Simulation summary

| compound | method | remark | ΔE<sub>v</sub> (film relative to the substrate) [eV] | ΔE<sub>c</sub> (film relative to the substrate) [eV] |
|---|---|---|---|---|
| P63mc AlN(11-20) on 4H SiC(11-20) | r²SCAN+rVV10 with dielectric-dependent hybrid r²SCAN band edges | this method missed its lab check | -2.40 | 0.80 |